Computed values

formula; case; functional; remark; result
a-SiO2 slab with 4.1 surface OH per nm²; "reaction O-H* + Hf(NMe2)4 → O-Hf(NMe2)3* + HNMe2 (Hf(NMe2)4 = tetrakis(dimethylamido)hafnium) at a full inhibitor layer of butylphosphonic acid (bound by BuPO3H2 + OH* → PC4H10O3* + H2O; 3.4 per nm²), cell footprint 1.45 nm², gas pressure set to 10 Pa"; transition-state theory on rev-vdW-DF2//r²SCAN+rVV10; "not checked against measurements; from a constrained structure, not a true saddle; one patch of a glass that a learned potential made; the slab has a lower form; with estimated vibrations"; log10(k/s⁻¹) from the adsorbed state at 250 °C -36.9
amorphous Si3N4 with 4.3 NH2 and 4.3 NH per nm²; "reaction N-H* + HfCl4 → N-HfCl3* + HCl at a full inhibitor layer of benzotriazole (bound by benzotriazole + NH2* → C6H4N3* + NH3; 3.4 per nm²), 1.16 nm² cell, gas at 10 Pa"; transition-state theory on optB88-vdW//r²SCAN+rVV10; "not checked against measurements; from a constrained structure, not a true saddle; its edge-sharing tetrahedra may be unusually reactive; one patch of a glass that a learned potential made; the slab has a lower form; with estimated vibrations"; log10(k/s⁻¹) from the adsorbed state at 250 °C -7.2
a-Al2O3 slab with 7.2 surface OH per nm²; "reaction Ru(tmm)(CO)3 → Ru(tmm)(CO)2* + CO (Ru(tmm)(CO)3 = tricarbonyl(trimethylenemethane)ruthenium) at a full inhibitor layer of acetylacetone (enol) (bound by Hacac + OH* → C5H7O2* + H2O; 3.6 per nm²), less one molecule per cell,, cell footprint 1.11 nm², gas pressure set to 10 Pa"; transition-state theory on rev-vdW-DF2//r²SCAN+rVV10; "not checked against measurements; an unconfirmed saddle; one patch of a glass that a learned potential made; the slab has a lower form; with estimated vibrations"; log10(k/s⁻¹) from the adsorbed state at 250 °C -8.5
bare Ru(0001); "reaction Hf(NEtMe)4 → Hf(NEtMe)3* + NEtMe* (Hf(NEtMe)4 = tetrakis(ethylmethylamido)hafnium) at a full inhibitor layer of 3-hexyne (bound by hexyne → C6H9* + ½ H2; 3.2 per nm²), less one molecule per cell,, 1.57 nm² cell, gas at 10 Pa"; transition-state theory on optB88-vdW//r²SCAN+rVV10; "not checked against measurements; a structure isn't fully relaxed; from a constrained structure, not a true saddle; with estimated vibrations"; log10(k/s⁻¹) from the adsorbed state at 250 °C -13.6
clean copper (111) surface; "reaction Ru(EtCp)2 → Ru(EtCp)* + EtCp* (Ru(EtCp)2 = bis(ethylcyclopentadienyl)ruthenium) at a full inhibitor layer of pyrrole (bound by pyrrole → C4H4N* + ½ H2; 4.0 per nm²), cell footprint 1.48 nm², gas pressure set to 10 Pa"; transition-state theory on optB88-vdW//r²SCAN+rVV10; "not checked against measurements; from a constrained structure, not a true saddle; the inhibitors move aside, over an unknown barrier; with estimated vibrations"; log10(k/s⁻¹) from the adsorbed state at 250 °C -20.6
a-TiO2 slab with 4.1 surface OH per nm²; reaction Ru(C6H6)(chd) → Ru(C6H6)* + chd (Ru(C6H6)(chd) = (benzene)(1,3-cyclohexadiene)ruthenium), cell footprint 1.46 nm², gas pressure set to 10 Pa; transition-state theory on optB88-vdW//r²SCAN+rVV10; "r2SCAN+rVV10 missed its lab check on sticking probabilities; a higher saddle may lie on the way; a lower path may exist; an upper limit; its electronic state is in doubt; one patch of a glass that a learned potential made; with estimated vibrations"; log10(k/s⁻¹) from the adsorbed state at 250 °C 2.3
clean tungsten (110) surface; "reaction HfCp(NMe2)3 → Hf(C5H5)(NMe2)2* + NMe2* (HfCp(NMe2)3 = (cyclopentadienyl)tris(dimethylamido)hafnium) at a full inhibitor layer of HCOOH (bound by HCOOH → CHO2* + ½ H2; 7.4 per nm²), cell footprint 1.48 nm², gas pressure set to 10 Pa"; transition-state theory on optB88-vdW//r²SCAN+rVV10; "not checked against measurements; from a constrained structure, not a true saddle; the inhibitors move aside, over an unknown barrier; with estimated vibrations"; log10(k/s⁻¹) from the adsorbed state at 250 °C -34.2
disordered RuO2/Ru(0001) with 3.8 OH nm⁻², a stand-in for ruthenium's native oxide; reaction Ru(tmm)(CO)3 → Ru(CO)3* + tmm* (Ru(tmm)(CO)3 = tricarbonyl(trimethylenemethane)ruthenium), cell footprint 1.57 nm², gas pressure set to 10 Pa; transition-state theory on optB88-vdW//r²SCAN+rVV10; "r2SCAN+rVV10 missed its lab check on sticking probabilities; includes a change of the surface's moments; its electronic state is in doubt; one patch of a glass that a learned potential made; the adsorbed molecule has a nearly broken bond; with estimated vibrations"; log10(k/s⁻¹) from the adsorbed state at 250 °C -0.8
bare TiN(100); "reaction Ru(tmm)(CO)3 → Ru(tmm)(CO)2* + CO* (Ru(tmm)(CO)3 = tricarbonyl(trimethylenemethane)ruthenium) at a full inhibitor layer of butyltrihydroxysilane (bound by Si(nBu)(OH)3 → SiC4H11O3* + ½ H2; 5.6 per nm²), 1.78 nm² cell, gas at 10 Pa"; transition-state theory on optB88-vdW//r²SCAN+rVV10; "not checked against measurements; a surface atom is drawn up, over an unknown barrier; from a constrained structure, not a true saddle; its electronic state is in doubt; with estimated vibrations"; log10(k/s⁻¹) from the adsorbed state at 250 °C -85.1
clean molybdenum (110) surface; "reaction Mo(PhEt)2 → Mo(PhEt)* + PhEt* (Mo(PhEt)2 = bis(ethylbenzene)molybdenum) at a full inhibitor layer of butylphosphonic acid (bound by BuPO3H2 → PC4H10O3* + ½ H2; 5.9 per nm²), cell footprint 1.54 nm², gas pressure set to 10 Pa"; transition-state theory on rev-vdW-DF2//r²SCAN+rVV10; "not checked against measurements; a structure isn't fully relaxed; a surface atom is drawn up, over an unknown barrier; from a constrained structure, not a true saddle; its electronic state is in doubt; with estimated vibrations"; log10(k/s⁻¹) from the adsorbed state at 250 °C -72.2
clean cobalt (0001) surface; "reaction [C5H7O2]* + MoO2Cl2 → Cl* + [C5H7O2]MoO2Cl* at a full inhibitor layer of acetylacetone (enol) (bound by Hacac → C5H7O2* + ½ H2; 2.7 per nm²), cell footprint 1.47 nm², gas pressure set to 10 Pa"; transition-state theory on optB88-vdW//r²SCAN+rVV10; "not checked against measurements; a structure isn't fully relaxed; from a constrained structure, not a true saddle; the adsorbed precursor is ionized, so this holds only at about one per cell; with estimated vibrations"; log10(k/s⁻¹) from the adsorbed state at 400 °C 9.0
Cu2O(100) slab with 5.6 bridge-bonded OH per nm² (native Cu oxide model); reaction HfCp2Cl2 → Hf(C5H5)2Cl* + Cl* (HfCp2Cl2 = dichlorobis(cyclopentadienyl)hafnium), cell footprint 1.43 nm², gas pressure set to 10 Pa; transition-state theory on rev-vdW-DF2//r²SCAN+rVV10; "this method missed its lab check on sticking probabilities; with estimated vibrations"; log10(k/s⁻¹) from the adsorbed state at 250 °C 10.4